gas-phase reaction [CaBr2]2 → 2 CaBr2 by a collision-limit estimate on ωB97M-V//PBE0-D3(BJ) (remark: not checked against measurements) → upper limit of log10 k∞ (k∞ in s⁻¹) at 200 °C -5.1, upper limit of log10 k∞ (k∞ in s⁻¹) at 300 °C -1.2, upper limit of log10 k∞ (k∞ in s⁻¹) at 400 °C 1.6
a-HfO2 on monolayer WS2, O atom (bonded to 2 Hf at 1.94 to 1.99 Å with an angle of 110°; 0.0 Å from the defect's centre; 1.2 Å into the amorphous HfO2 from the interface) at an O dangling bond (backed by two Hf) (charge -1; 1.2 Å into the amorphous HfO2 from the interface) in a stack by HSE06 ΔSCF on HSE06+D3(BJ) geometries (remark: atoms' shifts narrowly missed their lab check; one small model of the interface) → oxygen 1s binding energy minus its average over the interior of the amorphous HfO2 lacking the defect -0.97 eV